Task: estimate the LDA result for CdAuSb in P4/nmm (under an applied pressure of 3 GPa).
Answer: DOS(E_F) 0.253 states/eV per atom

Task: estimate the PBE result for LaN in Fm-3m (on the lattice of InN).
Answer: DOS(E_F) 0.402 states/eV per atom, mean Fermi speed 6.922 10⁵ m/s, modulus of rigidity (Hill average) 59.72 GPa, E_VRH 169.6 GPa, elastic modulus C11 624.9 GPa and elastic modulus C12 215.4 GPa

Task: estimate the PBE result for ordered InTe0.5S0.5 in R-3m.
Answer: DOS(E_F) 0.508 states/eV per atom and mean Fermi speed 7.833 10⁵ m/s

Task: estimate the PBE result for Pb2HfNbO6 in P4mm.
Answer: DOS(E_F) 0.540 states/eV per atom

Task: estimate the PBE result for Co2Cu2InGa in P-6m2 (remark: doubtful).
Answer: DOS(E_F) 0.628 states/eV per atom and spin polarization ratio near the Fermi energy -31.73 %

Q: What does PBE give for GaAlNP in Pmm2 (-0.5% uniaxial deformation along [100])?
A: The DOS(E_F) is 0.034 states/eV per atom, the strain energy per atom is 0.241 meV/atom and the applied uniaxial stress (σ > 0 for tension) is -0.938 GPa.

Task: estimate the LDA result for Fe2AsBr in P3m1 (under an applied pressure of 4 GPa).
Answer: DOS(E_F) 1.310 states/eV per atom, mean Fermi speed 0.839 10⁵ m/s and maximum atom-resolved spin moment 1.785 Bohr magnetons

Q: What does PBE give for TaZn2 in Fd-3m (on the lattice of HfZn2)?
A: The DOS(E_F) is 0.468 states/eV per atom, the modulus of rigidity (Hill average) is 64.08 GPa, the E_VRH is 156.2 GPa, the elastic modulus C11 is 188.3 GPa, the elastic modulus C12 is 44.80 GPa and the elastic modulus C44 is 59.42 GPa.